compound	symmetry	system	functional	result
CsNb3Sb3	P-3m1	-	r2SCAN+rVV10	calculated band-gap energy 0.00 eV
Pd2Pt4Au3	Immm	-	DFT-r2SCAN	atomic volume 15.9 Å³/atom
Zr6GeSb	P-4	-	DFT-r2SCAN	theoretical density 6.94 g cm⁻³; energy above the convex hull of competing phases 23 meV atom⁻¹; crystal binding energy relative to isolated atoms 5.65 eV per atom; density of states at the Fermi energy 0.83 per eV per atom
Na2W2O7	Cmce	-	DFT-HSE06	calculated smallest direct band-gap energy Eg,dir 5.44 eV
SeO2	Pmc21	-	r2SCAN+rVV10	STH binding energy 0.42 eV; self-trapped hole (STH) level above Ev 1.29 eV
CuBe2GaTe4	I-4	H_{i}	the study of a defect (r2SCAN+rVV10, against HSE06's band edges)	mid-gap defect formation energy in the most favourable chemical-potential limit 2.04 eV
ordered PbZr0.5Ti0.5O3	P4mm	-	DFT-r2SCAN	atomic volume 13.8 Å³/atom
B2TeO6	P21/c	-	r2SCAN+D4	compression modulus 59 GPa